crystal	space group	case	theory	remark	result
amorphous Si3N4 surface terminated with 4.3 NH2 and 4.3 NH per nm²	-	etch step (*N)2(*NH)Si(NH2) + HF(g) → (*N)(*NH)SiF(NH2) + *NH (HF breaking the Si-N back bond (to *N), with a neighbouring group of the surface as the proton's relay), Si site with initial Si-N bond lengths of 1.71, 1.71, 1.81 and 1.85 Å, cleavage of the 1.85 Å bond, 1.16 nm² surface cell	RPBE//r2SCAN+rVV10	not checked against measurements; its edge-sharing tetrahedra may be unusually reactive; one patch of a glass that a learned potential made; one site of one small amorphous model; the surface is metastable, as it has a lower form	reaction energy from separated reactants to product -1.73 eV
C	Fd-3m	Pt on C's site, charge -2, spin 1, about C3v symmetry, nucleus: C with 4 C at 1.51 to 1.56 Å, 3.86 Å from the atom with the most spin, mean of 3 alike	r2SCAN on HSE06 geometries	the ground state is unsure	integrated spin magnetization in the atom's Voronoi volume 0.010 electrons